First-principles data

crystal; case; functional; remark; magnesium 2p3/2 core-electron binding energy shift (ΔCEBE) from the same level in the substrate [eV]; initial-state term of ΔE_B(Mg 2p3/2) relative to the substrate line [eV]; final-state component of the Mg 2p3/2 CLS (referenced to the substrate line) [eV]
bare MgO(100); "surface Mg atom (bonded to 4 O, and to O of the adsorbate; level with the adsorbate-free surface's top heavy atom; one of 3 alike) beside intact adsorbed Mo(CO)6, coverage 0.71 per nm²"; r²SCAN ΔSCF on r²SCAN+rVV10 geometries; "its lab check passed, but had no case like this; a bond of the surface opens"; 0.95; 0.80; 0.15